vdW-DF-C09 predicts that the (001) surface of rock-salt TiN [Fm-3m] (14.7 Å film) has a computed band gap of 0.0 eV. When bulk TiN (rock-salt (B1), Fm-3m) is measured, the band gap is 0 eV (a metal, no gap).